DFT (r2SCAN) run on SrCuBi(11-20) surface (P-6m2, hexagonal), film thickness 13.6 Å (remark: doubtful: the gap is so narrow that the bands may be crossed or inverted) finished: calculated smallest direct gap = 0.018 eV
DFT (r2SCAN) run on Cu2O (Cmcm), (110) surface, 13.1 Å film finished: calculated smallest direct gap = 0.670 eV; vs experimental value: bulk Cu2O (Pn-3m): band gap = 2.17 eV